First-principles data

compound	space group	case	theory	remark	calculated band gap [eV]
BaGdO3	R-3c	(10-10) surface plane, 3.6 Å thin film	HSE06	doubtful: the cells may differ in a second way, such as a distortion that only some of them made, so their differences needn't come from the stated change	0.8
CsAlSe2	C2/c	(001) surface plane, 11.1 Å thin film	PBEsol	-	2.5